According to HSE06 hybrid DFT, SrHfNiAs2 (I-4m2) has a minimum optical phonon frequency ω_min at the Γ point (imaginary modes negative) of 76.59 cm⁻¹.